Compound	Space group	Theory	Remark	ΔHf [eV atom⁻¹]	experiment
Bi1 Mn2	P4/nmm, no. 129	DFT (r2SCAN)	not the ground state; doubtful: two programs disagree under PBEsol	0.06	-
Cr1 N1 Zr1	P4/nmm, no. 129	SCAN	-	-1.23	-
Sn5Ge4C3	P3m1	hybrid DFT (HSE06)	doubtful: it includes the strain energy of another functional's geometry	0.60	-
Sr5Se4Te	Immm	PET-OMat-S+D3(BJ) (machine-learned potential)	-	-2.03	-
zinc aluminum sulfide	R-3m, no. 166	HSE06+D3(BJ)	-	-1.16	-
SrLaAgIn	F-43m	DFT (PBEsol)	-	-0.34	-
Ca1 Ge1 Pd3	P4mm, no. 99	DFT (PBEsol)	-	-0.67	-
LaLuCN2O2	P3m1	hybrid DFT (HSE06)	-	-2.23	-
Ca1 La1 Rh2	P4/mmm, no. 123	PET-OMat-S (machine-learned potential)	-	-0.48	-
Al8 Cu3 Hg1	Pm-3m, no. 221	PET-OMat-S (machine-learned potential)	-	-0.10	-
C4 Cr2 Hf1 Si1	P3m1, no. 156	SevenNet-l3i5 (machine-learned potential)	-	0.12	-
Al3 C4 Si2 Zr3	P-3m1, no. 164	r2SCAN+SOC	-	-0.32	-
C3 Ta2 Ti1	I4/mmm, no. 139	DFT (PBEsol)	-	-0.80	-
Mo1 Ni5	P-62m, no. 189	OFR2	-	-0.04	-
B2 Ir3 Y1	P6/mmm, no. 191	DFT (r2SCAN)	-	-0.76	-
LaIrGaN	P4/nmm	DFT (PBEsol)	-	-0.85	-
Al5 As2 P2 Sb1	R3m, no. 160	r2SCAN+SOC	-	-0.56	-
Zr2N	P-3m1	DFT (r2SCAN)	-	-1.35	-
Cu1 Ge2 La2 Pd1	P-6m2, no. 187	SOGGA	-	-0.80	-
molybdenum diboride	Pmmn, no. 59	DFT (PBEsol)	-	-0.39	MoB2 (phase not stated): formation enthalpy -23 kcal/mol, or -0.332 eV/atom (298 K)
Ga1 Si1 Ti1	Cmcm, no. 63	r2SCAN+SOC	-	-0.52	-
full-Heusler VNi2Sn	-	hybrid DFT (HSE06)	-	-0.27	-
Ge2 Pb1 Si5	R3m, no. 160	DFT (LDA)	doubtful: it includes the strain energy of another functional's geometry	0.17	-
Hf1 Mo1 Pt1 Ti1	I4/mmm, no. 139	rev-vdW-DF2	-	-0.64	-